Relaxed structures from a DFT study of Cu on Al's site in YAl3N4 (Cm)

They can include metastable forms and reference structures, such as a clean host or a free molecule. Learned potentials proposed many of the starting structures, and made any amorphous part.

A periodic cell (Al26CuN36Y9, charge +2, atomic moments summing to 1.5 μB), relaxed in r2SCAN with forces of up to 0.37 eV/Å left:
72
Lattice="0 -9.8123 0 9.1326 0 5.0285 -8.6343 -4.9061 5.0669" pbc="T T T"
Y -0.041 -9.826 0.069
N 0.171 -8.095 1.228
N 0.144 -4.837 1.267
N 0.356 -1.655 1.522
Al 2.149 -1.606 1.671
Al 1.892 -8.092 1.972
Al 1.851 -4.878 2.021
Al -1.35 -8.084 2.321
Al -1.351 -4.887 2.375
Al -1.277 -1.683 2.456
N -1.447 -9.772 3.152
N 4.67 -8.189 3.432
N -1.188 -6.493 3.372
N 4.716 -4.932 3.388
N -1.187 -3.285 3.502
N 4.493 -1.66 3.487
N 1.438 -7.944 3.767
N -4.685 -9.838 3.886
N -4.584 -6.523 3.938
N 1.312 -4.872 3.923
N -4.641 -3.302 3.867
N 7.153 -0.063 3.985
Cu 0.303 -9.493 4.059
Al 0.424 -6.548 4.383
Al -5.509 -4.909 4.381
Al 6.309 -4.927 4.43
Al -5.466 -11.544 4.544
Al 6.275 -8.197 4.464
Al -5.418 -8.134 4.49
Al 6.203 -1.678 4.486
Al 0.172 -3.667 4.676
Y 2.762 -11.384 5.048
Y -2.658 -9.852 5.002
Y -2.654 -6.568 5.019
Y 3.25 -4.915 5.009
Y -2.799 -3.37 5.034
Y 3.174 -8.241 5.058
N 0.744 -10.245 5.75
N -2.642 -11.53 6.333
N 3.67 -9.96 6.293
N 3.31 -3.209 6.29
N -5.726 -8.195 6.448
N -2.598 -8.204 6.367
N 6.051 -8.121 6.426
N 3.354 -6.562 6.368
N -2.556 -4.975 6.43
N 6.005 -4.898 6.45
N -5.725 -4.841 6.407
N -5.789 -11.405 6.464
N 0.102 -6.601 6.496
N 6.167 -1.736 6.463
N 0.074 -3.356 6.564
N -0.166 -9.94 6.661
Al 5.367 -9.853 7.048
Al 5.047 -3.243 7.03
Al 5.071 -6.544 7.078
Al -1.021 -11.624 7.186
Al -0.939 -8.145 7.162
Al -0.89 -5.01 7.217
Al -4.077 -11.471 7.501
Al -4.04 -8.195 7.523
Al 1.884 -6.583 7.475
Al -4.036 -4.92 7.543
Al 1.919 -3.312 7.522
Al 2.716 -9.866 7.835
N 2.122 -11.498 8.484
N 2.108 -8.216 8.49
N 1.953 -4.956 8.497
N -1.477 -11.499 9
N -1.459 -8.176 8.997
Y 0.515 -11.374 9.959
Y 0.52 -8.104 10.043

A periodic cell (Al26CuN36Y9, charge -4), relaxed in HSE06:
72
Lattice="0 -9.8123 0 9.1326 0 5.0285 -8.6343 -4.9061 5.0669" pbc="T T T"
N 0.164 -8.181 1.147
N 0.155 -4.914 1.108
N 0.161 -1.644 1.14
Al 1.929 -4.912 1.804
Al 1.884 -8.158 1.914
Al 1.881 -1.663 1.913
Al -1.454 -4.913 2.132
Al -1.409 -8.209 2.201
Al -1.408 -1.618 2.2
N -1.377 -9.819 3.112
N -1.334 -6.534 3.075
N -1.333 -3.29 3.076
N 4.57 -4.917 3.447
N 4.569 -8.176 3.471
N 4.567 -1.658 3.472
N 1.347 -4.905 3.576
N 1.34 -7.95 3.699
N 1.332 -1.852 3.697
Cu 0.637 -9.806 3.834
Al 0.347 -6.438 3.865
Al 0.349 -3.373 3.866
N -4.408 -6.539 4.032
N -4.41 -3.289 4.03
N -4.389 -9.82 4.051
N 6.927 -9.821 4.166
N 6.931 -6.54 4.165
N 6.932 -3.29 4.163
Al -5.29 -11.456 4.548
Al -5.29 -8.185 4.549
Al 6.127 -8.184 4.581
Al -5.312 -4.915 4.583
Al 6.117 -4.915 4.565
Al 6.127 -1.647 4.58
Y -2.384 -9.827 5.028
Y 3.017 -4.919 5.034
Y 3.014 -11.447 5.056
Y 3.018 -8.199 5.057
Y -2.419 -6.526 5.061
Y -2.421 -3.314 5.06
N -5.709 -11.457 6.441
N -2.513 -11.475 6.427
N 3.316 -9.825 6.423
N -5.709 -8.181 6.442
N -2.513 -8.179 6.428
N 3.278 -6.544 6.397
N 3.276 -3.293 6.394
N 5.869 -8.174 6.501
N -5.748 -4.913 6.508
N -2.571 -4.92 6.476
N 5.851 -4.914 6.49
N 5.872 -1.656 6.5
Al 5.053 -9.822 7.168
Al 5.012 -6.552 7.153
Al 5.011 -3.276 7.151
N 0.07 -9.826 7.425
Al -0.957 -4.918 7.446
Al -4.051 -11.463 7.525
Al -0.964 -11.467 7.471
Al -4.052 -8.183 7.525
Al -0.963 -8.182 7.468
N 0.081 -13.088 7.585
N 0.081 -6.559 7.579
Al -4.08 -4.918 7.564
Al 1.978 -13.099 7.727
Al 1.978 -9.824 7.701
Al 1.978 -6.551 7.728
N 2.287 -11.453 8.613
N 2.287 -8.196 8.614
N 2.284 -4.918 8.633
Y 0.467 -11.475 9.842
Y 0.467 -8.163 9.843
Y 0.458 -4.91 9.853

A periodic cell (Al26CuN36Y9, charge +1, net moment 3 μB), relaxed in DD-RSH-CAM with forces of up to 0.11 eV/Å left:
72
Lattice="0 -9.8123 0 9.1326 0 5.0285 -8.6343 -4.9061 5.0669" pbc="T T T"
Y 0.011 -9.801 0.064
N 0.136 -4.923 1.333
N 0.158 -1.661 1.341
N 0.195 -8.159 1.471
Al 1.988 -8.146 2.01
Al 1.852 -4.902 2.077
Al 1.873 -1.668 2.103
Al -1.406 -8.068 2.404
Al -1.353 -4.895 2.445
Al -1.369 -1.729 2.366
N -1.236 -9.802 3.202
N 4.726 -4.906 3.449
N -1.226 -3.269 3.446
N 4.729 -1.653 3.416
N 4.672 -8.169 3.454
N -1.253 -6.519 3.47
N 1.255 -8.039 3.833
N 1.279 -4.898 3.948
N -4.522 -9.807 3.985
N 7.228 -9.801 3.98
N 7.224 -6.557 3.982
N -4.629 -6.53 3.961
N -4.61 -3.277 3.984
N 1.373 -1.756 3.95
Al 6.331 -1.64 4.445
Al -5.461 -11.431 4.479
Al -5.477 -8.185 4.487
Al 6.302 -8.172 4.461
Al 0.346 -6.436 4.489
Al -5.514 -4.905 4.474
Al 6.335 -4.905 4.471
Al 0.409 -3.273 4.462
Cu 0.522 -9.91 4.621
Y -2.542 -9.825 5.021
Y 3.141 -8.18 5.036
Y 3.209 -4.895 5.033
Y -8.598 -11.469 5.079
Y -2.737 -6.537 5.092
Y -2.695 -3.279 5.08
Y 3.264 -1.646 5.058
N -2.546 -11.423 6.396
N 3.365 -9.787 6.384
N -2.55 -8.224 6.378
N 3.342 -6.549 6.357
N -2.55 -4.903 6.426
N 3.356 -3.285 6.402
N -5.776 -11.427 6.505
N -5.802 -8.19 6.518
N 6.016 -8.144 6.492
N 0.112 -6.545 6.516
N -5.799 -4.907 6.53
N 6.022 -4.904 6.505
N 0.106 -3.269 6.542
N 6.004 -1.653 6.485
N 0.12 -9.826 6.671
Al 5.07 -9.802 7.123
Al 5.039 -6.522 7.121
Al 5.053 -3.285 7.14
Al -0.85 -11.454 7.186
Al -0.854 -8.188 7.168
Al -0.847 -4.896 7.17
Al -4.017 -11.423 7.516
Al 1.903 -9.816 7.535
Al -4.028 -8.205 7.502
Al 1.903 -6.54 7.52
Al -4.027 -4.913 7.53
Al 1.89 -3.271 7.517
N 2.045 -11.446 8.523
N 2.051 -8.178 8.499
N 1.982 -4.907 8.524
N -1.408 -8.169 9.026
Y 0.538 -8.195 10.07

A periodic cell (Al26CuN36Y9, charge -1, net moment 1 μB), relaxed in DD-RSH-CAM:
72
Lattice="0 -9.8123 0 9.1326 0 5.0285 -8.6343 -4.9061 5.0669" pbc="T T T"
Y 0.025 -9.812 0.018
N 0.161 -8.133 1.304
N 0.152 -4.907 1.324
N 0.162 -1.68 1.304
Al 1.88 -8.11 2.048
Al 1.88 -1.698 2.049
Al 1.858 -4.905 2.071
Al -1.351 -8.152 2.39
Al -1.323 -4.906 2.448
Al -1.35 -1.66 2.39
N -1.285 -9.812 3.258
N 4.694 -8.184 3.44
N -1.221 -6.543 3.433
N -1.22 -3.268 3.433
N 4.695 -1.629 3.439
N 4.705 -4.906 3.458
N 1.37 -8.023 3.875
N 1.272 -4.902 3.942
N 1.369 -1.781 3.877
N -4.542 -9.811 4.005
Cu 0.523 -9.809 4.039
N 7.215 -9.811 3.978
N 7.154 -6.569 4.011
N -4.588 -6.529 3.988
N -4.587 -3.28 3.987
N 7.156 -3.242 4.012
Al 0.406 -6.529 4.437
Al 0.406 -3.278 4.437
Al -5.459 -11.443 4.507
Al -5.459 -8.18 4.507
Al 6.295 -8.187 4.483
Al -5.496 -4.905 4.494
Al 6.303 -4.905 4.495
Al 6.296 -1.624 4.482
Y -2.566 -9.812 5.034
Y 3.186 -4.908 5.035
Y 3.208 -11.444 5.064
Y 3.205 -8.184 5.065
Y -2.671 -6.545 5.078
Y -2.671 -3.27 5.077
N -2.547 -11.436 6.408
N 3.348 -9.814 6.427
N -2.548 -8.191 6.409
N 3.361 -6.531 6.388
N -2.558 -4.907 6.419
N 3.362 -3.286 6.387
N -5.773 -11.424 6.515
N -5.774 -8.199 6.515
N 5.995 -8.163 6.492
N -5.819 -4.905 6.517
N 6.025 -4.906 6.522
N 5.995 -1.648 6.492
N 0.11 -6.546 6.554
N 0.11 -3.265 6.555
N 0.082 -9.812 6.982
Al 5.06 -6.533 7.138
Al 5.061 -3.278 7.138
Al -0.872 -11.423 7.228
Al 5.072 -9.811 7.153
Al -0.872 -8.2 7.228
Al -0.853 -4.905 7.171
Al -4.021 -11.439 7.523
Al -4.021 -8.187 7.523
Al 1.907 -6.544 7.525
Al -4.052 -4.907 7.517
Al 1.908 -3.271 7.524
Al 1.884 -9.814 7.576
N 2.085 -11.476 8.534
N 2.085 -8.151 8.535
N 2.022 -4.907 8.507
Y 0.504 -11.426 10.042
Y 0.505 -8.199 10.043

A periodic cell (Al26CuN36Y9, charge -2), relaxed in DD-RSH-CAM with forces of up to 0.10 eV/Å left:
72
Lattice="0 -9.8123 0 9.1326 0 5.0285 -8.6343 -4.9061 5.0669" pbc="T T T"
Y 0.015 -9.813 0.029
N 0.157 -8.119 1.29
N 0.137 -4.908 1.301
N 0.157 -1.694 1.289
Al 1.869 -8.108 2.055
Al 1.843 -4.906 2.053
Al 1.868 -1.702 2.056
Al -1.365 -8.154 2.367
Al -1.335 -4.906 2.433
Al -1.364 -1.657 2.367
N -1.44 -9.811 3.144
N 4.68 -8.186 3.423
N -1.244 -6.542 3.418
N 4.688 -4.906 3.448
N -1.243 -3.268 3.417
N 4.683 -1.626 3.421
N 1.419 -7.935 3.853
N 1.232 -4.903 3.917
N 1.417 -1.867 3.854
N -4.527 -9.812 4.025
N 7.203 -9.812 3.981
N 7.132 -6.571 4.008
N -4.59 -6.528 3.973
N -4.589 -3.284 3.973
N 7.134 -3.242 4.009
Cu 0.656 -9.807 4.067
Al 0.397 -6.53 4.403
Al 0.398 -3.277 4.403
Al -5.452 -11.438 4.505
Al -5.452 -8.187 4.506
Al 6.272 -8.185 4.476
Al -5.504 -4.906 4.486
Al 6.283 -4.906 4.489
Al 6.274 -1.628 4.475
Y -2.512 -9.814 5.014
Y 3.141 -4.91 5.003
Y -2.678 -13.078 5.068
Y 3.192 -11.424 5.064
Y 3.189 -8.206 5.065
Y -2.679 -6.55 5.07
N -2.552 -11.437 6.403
N -2.552 -8.191 6.403
N 3.341 -6.521 6.372
N -2.565 -4.907 6.408
N 3.341 -3.299 6.37
N -5.778 -11.421 6.493
N 3.378 -9.816 6.465
N -5.779 -8.204 6.494
N 5.971 -8.135 6.452
N -5.82 -4.906 6.493
N 6.012 -4.907 6.51
N 5.971 -1.678 6.452
N 0.096 -6.546 6.569
N 0.095 -3.268 6.569
N 0.078 -9.814 7.061
Al 5.041 -6.531 7.115
Al 5.041 -3.282 7.114
Al -0.883 -11.425 7.234
Al 5.127 -9.812 7.172
Al -0.882 -8.202 7.234
Al -0.864 -4.907 7.176
Al -4.037 -11.439 7.509
Al -4.037 -8.186 7.509
Al 1.9 -6.542 7.518
Al -4.068 -4.906 7.502
Al 1.9 -3.273 7.517
Al 1.898 -9.814 7.582
N 2.093 -11.483 8.536
N 2.092 -8.144 8.536
N 2.009 -4.907 8.509
Y 0.493 -11.425 10.016
Y 0.493 -8.201 10.019

A periodic cell (Al26CuN36Y9, charge -4), relaxed in DD-RSH-CAM:
72
Lattice="0 -9.8123 0 9.1326 0 5.0285 -8.6343 -4.9061 5.0669" pbc="T T T"
N 0.154 -4.915 1.098
N 0.161 -8.187 1.157
N 0.158 -1.641 1.15
Al 1.954 -4.913 1.76
Al 1.876 -8.149 1.932
Al 1.873 -1.67 1.929
Al -1.454 -4.912 2.131
Al -1.41 -8.205 2.209
Al -1.41 -1.616 2.207
Al 4.545 -0.01 2.507
N -1.413 -9.817 3.112
N -1.322 -6.533 3.081
N -1.319 -3.288 3.083
N 4.586 -4.916 3.437
N 4.567 -8.17 3.475
N 1.407 -4.905 3.51
N 4.566 -1.661 3.476
N 1.338 -7.912 3.722
N 1.33 -1.891 3.719
Cu 0.604 -9.806 3.835
Al 0.364 -6.379 3.833
Al 0.367 -3.431 3.829
N -4.413 -9.82 4.042
N -4.404 -6.534 4.03
N -4.404 -3.295 4.03
N 6.932 -9.823 4.164
N 6.931 -6.544 4.171
N 6.931 -3.288 4.17
Al -5.295 -11.468 4.538
Al -5.295 -8.174 4.539
Al 6.125 -8.187 4.578
Al -5.318 -4.915 4.588
Al 6.122 -4.916 4.563
Al 6.125 -1.645 4.578
Y -2.421 -9.825 5.026
Y 3.024 -4.921 5.016
Y 3.021 -11.457 5.064
Y 3.025 -8.191 5.065
Y -2.413 -6.504 5.065
Y -2.413 -3.337 5.063
N -5.699 -11.465 6.426
N -2.497 -11.481 6.421
N 3.304 -9.825 6.425
N -5.7 -8.175 6.428
N -2.499 -8.172 6.423
N 3.278 -6.534 6.4
N 3.277 -3.305 6.396
N 5.867 -8.171 6.501
N -5.762 -4.913 6.527
N -2.599 -4.92 6.493
N 5.857 -4.914 6.49
N 5.867 -1.659 6.503
Al 5.047 -9.82 7.165
Al 5.009 -6.546 7.152
Al 5.007 -3.282 7.151
Al -0.951 -4.918 7.425
Al -4.039 -11.466 7.519
Al -0.967 -11.461 7.486
N 0.073 -9.826 7.451
Al -4.042 -8.178 7.52
Al -0.966 -8.19 7.484
N 0.08 -13.075 7.587
N 0.079 -6.574 7.58
Al 1.975 -13.101 7.724
Al 1.978 -9.824 7.714
Al 1.973 -6.546 7.726
N 2.282 -11.459 8.615
N 2.281 -8.188 8.616
N 2.276 -4.917 8.64
Y 0.469 -11.483 9.849
Y 0.466 -8.156 9.848
Y 0.45 -4.911 9.86

A periodic cell (Al26CuN36Y9, charge -4), relaxed in DD-RSH-CAM:
72
Lattice="0 -9.8123 0 9.1326 0 5.0285 -8.6343 -4.9061 5.0669" pbc="T T T"
N 0.154 -4.915 1.1
N 0.163 -8.184 1.157
N 0.16 -1.645 1.151
Al 1.929 -4.913 1.798
Al 1.892 -8.156 1.912
Al 1.889 -1.666 1.91
Al -1.445 -4.912 2.136
Al -1.419 -8.205 2.2
Al -1.419 -1.619 2.198
N -1.417 -9.818 3.1
N -1.328 -6.535 3.078
N -1.327 -3.287 3.079
N 4.581 -8.176 3.464
N 4.569 -4.915 3.451
N 4.58 -1.654 3.464
N 1.338 -4.907 3.563
N 1.379 -7.942 3.689
N 1.37 -1.865 3.686
Cu 0.593 -9.807 3.819
Al 0.362 -6.452 3.837
Al 0.363 -3.362 3.838
N -4.405 -9.82 4.04
N -4.41 -6.539 4.028
N -4.41 -3.289 4.029
N 6.931 -9.822 4.179
N 6.93 -6.538 4.171
N 6.93 -3.293 4.17
Al -5.297 -11.457 4.542
Al -5.298 -8.184 4.543
Al 6.13 -8.183 4.577
Al -5.314 -4.915 4.578
Al 6.114 -4.915 4.57
Al 6.128 -1.649 4.577
Y -2.409 -9.827 5.025
Y 3.001 -4.92 5.026
Y 3.036 -11.459 5.056
Y 3.04 -8.19 5.058
Y -2.42 -6.53 5.065
Y -2.421 -3.308 5.064
N -5.704 -11.455 6.433
N -2.508 -11.471 6.431
N 3.304 -9.825 6.421
N -5.704 -8.185 6.435
N -2.509 -8.181 6.431
N 3.273 -6.534 6.401
N 3.272 -3.304 6.397
N 5.861 -8.169 6.495
N -5.742 -4.914 6.504
N -2.557 -4.919 6.474
N 5.86 -4.914 6.497
N 5.861 -1.661 6.495
Al 5.048 -9.821 7.163
Al 5.006 -6.547 7.15
Al 5.005 -3.281 7.15
N 0.072 -9.825 7.446
Al -4.047 -11.461 7.524
Al -0.965 -11.465 7.482
Al -4.048 -8.183 7.525
Al -0.965 -8.184 7.481
Al -0.959 -4.917 7.468
N 0.078 -13.089 7.608
N 0.077 -6.558 7.603
Al -4.07 -4.916 7.558
Al 1.975 -13.099 7.731
Al 1.978 -9.824 7.708
Al 1.973 -6.548 7.731
N 2.282 -11.455 8.616
N 2.28 -8.191 8.616
N 2.28 -4.917 8.638
Y 0.466 -11.48 9.847
Y 0.465 -8.161 9.848
Y 0.461 -4.912 9.866

A periodic cell (Al26CuN36Y9, charge -3, net moment 1 μB), relaxed in DD-RSH-CAM with forces of up to 0.14 eV/Å left:
72
Lattice="0 -9.8123 0 9.1326 0 5.0285 -8.6343 -4.9061 5.0669" pbc="T T T"
N 0.159 -8.177 1.163
N 0.153 -4.888 1.167
N 0.165 -1.693 1.216
Al 1.967 -4.933 1.806
Al 1.9 -8.151 1.91
Al 1.951 -1.625 1.9
Al -1.434 -8.206 2.205
Al -1.481 -4.928 2.165
Al -1.46 -1.609 2.22
N -1.433 -9.815 3.105
N -1.332 -6.54 3.097
N -1.327 -3.291 3.156
Al 0.457 -3.305 3.404
N 4.599 -8.183 3.462
N 4.566 -4.925 3.463
N 4.592 -1.647 3.467
N 1.313 -4.891 3.585
N 1.403 -7.93 3.684
N 1.412 -1.833 3.68
Cu 0.564 -9.786 3.801
Al 0.362 -6.468 3.837
N -4.422 -9.824 4.045
N -4.422 -6.537 4.032
N -4.418 -3.286 4.036
N 6.957 -9.82 4.197
N 6.953 -6.547 4.171
N 6.933 -3.297 4.176
Al -5.317 -11.457 4.535
Al -5.305 -8.186 4.546
Al 6.14 -8.183 4.583
Al -5.326 -4.912 4.565
Al 6.12 -4.922 4.572
Al 6.137 -1.651 4.58
Y -2.428 -9.816 5.033
Y 2.994 -4.922 5.036
Y 3.055 -11.457 5.069
Y 3.054 -8.188 5.062
Y -2.433 -6.557 5.068
Y -2.465 -3.304 5.079
N -5.704 -11.454 6.435
N -2.51 -11.466 6.431
N 3.3 -9.826 6.428
N -2.509 -8.188 6.446
N 3.267 -6.532 6.409
N 3.265 -3.308 6.407
N -5.694 -8.186 6.451
N 5.855 -8.167 6.499
N -5.725 -4.901 6.493
N -2.527 -4.93 6.468
N 5.856 -4.911 6.504
N 5.861 -1.669 6.505
Al 5.038 -9.818 7.173
Al 4.994 -6.549 7.156
Al 4.986 -3.285 7.153
N 0.056 -13.098 7.425
N 0.069 -9.827 7.449
Al -4.039 -11.464 7.531
Al -0.962 -11.459 7.473
Al -4.035 -8.187 7.542
Al -0.961 -8.19 7.482
Al -0.951 -4.937 7.488
N 0.079 -6.568 7.607
Al -4.044 -4.915 7.558
Al 1.943 -13.104 7.715
Al 1.967 -9.826 7.707
Al 1.969 -6.55 7.738
N 2.251 -11.467 8.619
N 2.274 -8.196 8.626
N 2.251 -4.91 8.648
Y 0.465 -8.166 9.849
Y 0.465 -11.453 9.884
Y 0.47 -4.943 9.922

A periodic cell (Al26CuN36Y9), relaxed in DD-RSH-CAM with forces of up to 0.14 eV/Å left:
72
Lattice="0 -9.8123 0 9.1326 0 5.0285 -8.6343 -4.9061 5.0669" pbc="T T T"
Y 0.016 -9.787 0.055
N 0.149 -4.913 1.316
N 0.162 -1.663 1.304
N 0.214 -8.126 1.439
Al 2.007 -8.134 1.962
Al 1.894 -1.704 2.036
Al 1.862 -4.907 2.057
Al -1.389 -8.146 2.43
Al -1.343 -4.895 2.432
Al -1.374 -1.662 2.378
N -1.324 -9.815 3.258
N -1.254 -6.522 3.444
N 4.71 -4.903 3.448
N -1.213 -3.265 3.422
N 4.706 -1.638 3.43
N 4.632 -8.185 3.475
N 1.214 -8.042 3.748
N 1.282 -4.907 3.931
N 1.404 -1.788 3.87
N -4.564 -9.807 3.977
N 7.218 -9.799 3.984
N 7.168 -6.573 4.005
N -4.615 -6.532 3.951
N -4.593 -3.281 3.975
N 7.176 -3.247 3.985
Cu 0.46 -9.905 4.058
Al 0.413 -3.276 4.439
Al -5.461 -11.438 4.474
Al -5.48 -8.183 4.481
Al 6.273 -8.179 4.489
Al 0.338 -6.449 4.461
Al -5.502 -4.909 4.459
Al 6.311 -4.903 4.481
Al 6.313 -1.631 4.466
Y -2.604 -9.822 5.041
Y 3.075 -8.189 5.038
Y 3.2 -4.897 5.033
Y -2.72 -6.537 5.084
Y -2.673 -3.273 5.071
Y 3.236 -1.645 5.067
N 3.342 -6.559 6.348
N -2.547 -11.453 6.414
N 3.338 -9.785 6.389
N -2.551 -8.187 6.394
N -2.553 -4.898 6.424
N 3.353 -3.289 6.398
N -5.749 -11.422 6.497
N -5.779 -8.201 6.497
N 6.009 -8.159 6.49
N 0.118 -6.544 6.51
N -5.791 -4.912 6.499
N 6.015 -4.907 6.504
N 0.112 -3.267 6.534
N 5.982 -1.645 6.472
N 0.088 -9.812 6.902
Al 5.064 -9.798 7.133
Al 5.048 -6.541 7.109
Al 5.058 -3.281 7.131
Al -0.862 -11.428 7.211
Al -0.871 -8.206 7.195
Al -0.849 -4.893 7.171
Al -4.01 -11.436 7.529
Al -4.02 -8.19 7.512
Al 1.902 -6.542 7.52
Al -4.032 -4.913 7.529
Al 1.886 -3.272 7.515
Al 1.873 -9.817 7.558
N 2.057 -11.473 8.534
N 2.06 -8.157 8.512
N 1.99 -4.909 8.514
Y 0.507 -8.19 10.041
Y 0.502 -11.449 10.075

A periodic cell (Al26CuN36Y9, charge +1, net moment 1 μB), relaxed in DD-RSH-CAM with forces of up to 0.36 eV/Å left:
72
Lattice="0 -9.8123 0 9.1326 0 5.0285 -8.6343 -4.9061 5.0669" pbc="T T T"
N 0.112 -1.734 1.243
N 0.116 -4.957 1.292
N 0.103 -8.201 1.362
Al 1.797 -1.642 1.978
Al 1.851 -8.137 2.099
Al 1.822 -4.89 2.068
Al -1.43 -7.856 2.203
Al -1.377 -4.954 2.392
Al -1.26 -1.888 2.446
N 4.73 -8.146 3.366
N -1.22 -6.556 3.447
N 4.704 -4.915 3.435
N -1.289 -3.469 3.448
N 4.622 -1.64 3.475
N 0.913 -11.415 3.866
N -0.426 -10.735 3.91
N 1.438 -7.944 3.943
N 1.283 -4.838 3.948
N -4.471 -9.794 3.988
N -4.618 -6.499 3.994
N -4.625 -3.273 3.965
N 7.138 -3.233 3.976
N 7.179 -0.004 3.954
Al 6.336 -8.162 4.361
Al -5.435 -11.415 4.491
Al -5.443 -8.172 4.508
Al 0.427 -6.461 4.458
Al -5.533 -4.882 4.488
Al 6.302 -4.911 4.462
Al 0.279 -3.336 4.496
Al 6.258 -1.625 4.494
Y 2.94 -11.408 4.94
Y -2.367 -9.864 4.898
Cu 0.498 -9.358 4.886
Y 3.33 -8.127 5.046
Y 3.213 -4.875 5.034
Y 9.105 -0.033 5.022
Y -2.726 -13.075 5.087
Y -2.703 -6.549 5.073
N 3.356 -9.845 6.322
N -2.576 -8.263 6.331
N 3.354 -3.18 6.316
N -2.569 -11.354 6.359
N 3.343 -6.496 6.39
N -2.587 -4.917 6.411
N -5.831 -11.423 6.488
N -5.826 -8.167 6.545
N 5.988 -8.155 6.506
N 0.081 -6.527 6.535
N -5.868 -4.895 6.537
N 5.992 -4.912 6.482
N 0.078 -3.25 6.527
N 6.094 -11.427 6.603
N 0.11 -9.751 6.822
Al 5.039 -9.848 7.13
Al 5.042 -3.239 7.127
Al -0.871 -11.406 7.159
Al -0.933 -8.152 7.203
Al 5.004 -6.477 7.162
Al -0.882 -4.903 7.156
Al -4.055 -11.394 7.457
Al 1.943 -9.789 7.542
Al -4.038 -8.208 7.497
Al 1.891 -6.528 7.513
Al -4.069 -4.914 7.514
Al 1.926 -3.244 7.496
N 2.108 -11.424 8.483
N 2.105 -8.161 8.503
N 1.989 -4.872 8.491
N -1.397 -11.446 9.033
Y 0.593 -11.484 10.021
Y 0.499 -8.253 9.986

A periodic cell (Al26CuN36Y9, charge +4), relaxed in HSE06 with forces of up to 0.32 eV/Å left:
72
Lattice="0 -9.8123 0 9.1326 0 5.0285 -8.6343 -4.9061 5.0669" pbc="T T T"
Y -0.02 -9.863 0.095
N 0.179 -8.156 1.304
N 0.148 -4.87 1.272
N 0.362 -1.664 1.575
Al 2.164 -1.613 1.665
Al 1.937 -8.128 2.001
Al 1.856 -4.904 2.023
Al -1.408 -8.11 2.319
Al -1.353 -4.928 2.369
Al -1.308 -1.721 2.467
N -1.532 -9.821 3.178
N 4.749 -8.17 3.389
N -1.185 -6.542 3.379
N 4.734 -4.928 3.381
N -1.212 -3.337 3.504
N 4.529 -1.644 3.48
Cu 0.252 -9.447 3.804
N 1.515 -8.042 3.84
N -4.674 -3.306 3.84
N -4.722 -9.836 3.869
N -4.58 -6.525 3.943
N 1.322 -4.933 3.922
N 7.181 -3.239 3.981
N 7.184 -0.062 3.985
Al 0.45 -6.611 4.364
Al -5.518 -4.915 4.378
Al 6.318 -4.926 4.432
Al -5.499 -11.56 4.527
Al 6.299 -8.223 4.495
Al -5.442 -8.114 4.488
Al 6.203 -1.659 4.525
Al 0.14 -3.77 4.661
Y 2.835 -11.409 4.969
Y -2.764 -9.805 4.988
Y -2.653 -6.519 5.003
Y 3.259 -4.93 5.002
Y -2.84 -3.326 4.995
Y 3.317 -8.206 5.059
Y -8.599 -8.116 5.06
N 0.553 -10.121 5.771
N 3.306 -3.2 6.246
N -2.574 -11.469 6.306
N 3.575 -9.966 6.271
N -2.58 -8.165 6.361
N 6.003 -8.146 6.421
N 3.349 -6.538 6.379
N -5.694 -4.853 6.404
N -2.495 -4.906 6.401
N 6.013 -4.913 6.441
N -5.771 -11.427 6.458
N -5.718 -8.208 6.452
N 0.109 -6.571 6.518
N 0.111 -3.357 6.541
N 6.133 -1.742 6.469
N 0.025 -9.558 6.582
Al 5.313 -9.883 7.043
Al 5.033 -3.261 7.01
Al 5.058 -6.527 7.087
Al -0.846 -5.004 7.221
Al -1.161 -11.965 7.275
Al -1.059 -7.868 7.27
Al -4.05 -11.449 7.482
Al -4.034 -8.193 7.523
Al 1.895 -6.575 7.491
Al -3.989 -4.906 7.52
Al 1.96 -3.306 7.524
Al 2.726 -9.856 7.869
N 2.079 -11.483 8.475
N 2.08 -8.213 8.5
N 1.94 -4.944 8.508
N -1.431 -11.516 9.02
Y 0.542 -11.431 10.022

A periodic cell (Al26CuN36Y9, charge +1, net moment 3 μB), relaxed in HSE06:
72
Lattice="0 -9.8123 0 9.1326 0 5.0285 -8.6343 -4.9061 5.0669" pbc="T T T"
Y 0.007 -9.785 0.048
Y 0.033 -6.554 0.019
N 0.149 -4.913 1.337
N 0.166 -1.645 1.313
N 0.217 -8.149 1.465
Al 2.009 -8.172 1.998
Al 1.866 -4.896 2.077
Al 1.882 -1.644 2.059
Al -1.376 -8.101 2.436
Al -1.347 -4.89 2.443
Al -1.339 -1.695 2.386
N -1.264 -9.806 3.272
N 4.724 -4.908 3.443
N -1.214 -3.263 3.442
N 4.714 -1.647 3.434
N 4.658 -8.181 3.466
N -1.247 -6.513 3.463
N 1.213 -8.162 3.796
N 1.294 -4.907 3.95
N 1.338 -1.685 3.905
N -4.537 -9.809 3.989
N 7.219 -6.564 3.994
N -4.626 -6.535 3.951
N -4.613 -3.278 3.973
Al -5.464 -11.434 4.479
Al -5.474 -8.187 4.483
Al 6.298 -8.177 4.476
Al 0.344 -6.467 4.482
Al -5.511 -4.911 4.461
Al 6.332 -4.906 4.476
Al 0.399 -3.266 4.473
Al 6.328 -1.634 4.46
Cu 0.489 -9.836 4.628
Y 3.112 -8.188 5.035
Y 3.224 -4.897 5.041
Y 3.23 -11.438 5.054
Y -2.573 -9.831 5.06
Y -2.735 -6.543 5.083
Y -2.695 -3.277 5.07
N -2.546 -11.454 6.418
N 3.377 -9.787 6.393
N -2.551 -8.202 6.399
N 3.353 -6.56 6.356
N -2.545 -4.906 6.418
N 3.357 -3.268 6.39
N -5.771 -11.433 6.511
N -5.796 -8.184 6.517
N 6.043 -8.156 6.502
N 0.122 -6.558 6.506
N -5.778 -4.916 6.498
N 6.023 -4.902 6.503
N 0.117 -3.268 6.525
N 6.024 -1.642 6.492
N 0.105 -9.825 6.69
Al 5.086 -9.802 7.133
Al 5.056 -6.535 7.117
Al 5.061 -3.273 7.133
Al -0.85 -11.459 7.194
Al -0.858 -8.184 7.18
Al -0.84 -4.901 7.16
Al -4.02 -11.435 7.526
Al 1.899 -9.818 7.536
Al -4.033 -8.193 7.514
Al 1.901 -6.545 7.513
Al -4.019 -4.917 7.531
Al 1.889 -3.268 7.51
N 2.036 -11.451 8.521
N 2.048 -8.178 8.496
N 1.98 -4.908 8.508
N -1.412 -14.708 9.036
N -1.418 -8.167 9.036
Y 0.532 -8.188 10.066
